Computed values

When Sr2AlNbO6 (I4/m) (under uniaxial strain of -2.4% in the [110] direction) is calculated with MACE-MPA-0+D3(BJ) (machine-learned potential), the energy relative to the unstrained cell is 5.465 meV/atom and the uniaxial stress, positive in tension is -6.263 GPa.
When YInSTe (R3m) is calculated with DFT (LDA), the hole mass (harmonic mean over directions) is 0.212 m_e, the shear modulus (Hill average) is 18.14 GPa, the Young's modulus (Hill average) is 47.25 GPa, the elastic constant C11 is 68.66 GPa and the elastic constant C12 is 27.26 GPa.
When La2Ag2O5 (C2/m) (at 8 GPa) is calculated with PET-OMAD-S (machine-learned potential), the volume is 13.8 Å³ per atom.
We ran DFT-r2SCAN on HfNb2Mo (P4/mmm) (+3% [001]/[100] shear strain) and found that its lowest optical phonon at the zone centre (negative if imaginary) is 103.8 cm⁻¹.
We ran DFT (LDA) on half-Heusler ZrPtPb and found that its hole mass (harmonic mean over directions) is 0.345 m_e, its shear modulus (Hill average) is 60.40 GPa, its Young's modulus (Hill average) is 159.2 GPa, its elastic constant C11 is 215.7 GPa and its elastic constant C12 is 110.1 GPa.
We ran vdW-DF3-opt1 on YScIn2N4 (P4mm) (-1% biaxial strain in the (001) plane) and found that its calculated band gap is 0.60 eV.
When TiNb2GaC3 (R3m) is calculated with DFT-r2SCAN, the formation energy is -0.17 eV per atom.
When CaRh2GaSi (I4mm) (at 15 GPa) is calculated with DFT-PBEsol, the lowest optical phonon at the zone centre (negative if imaginary) is 167.3 cm⁻¹.
We ran HSEsol on Ti6GeSi2 (P-62m) and found that its calculated band gap is 0.00 eV.
We ran MACE-MPA-0 (machine-learned potential) on NiAg3 (Pm-3m) and found that its formation energy is 0.19 eV per atom.
We ran DFT-HSE06 on Ag2PbBr4 (C2/m) (under biaxial strain of +1.5% in the (010) plane) (remark: doubtful: the k-points may have missed a band edge, or a crossing of bands) and found that its calculated band gap is 3.48 eV.
We ran DFT (LDA) on CsLaS2 (R3m) and found that its volume is 30.6 Å³ per atom.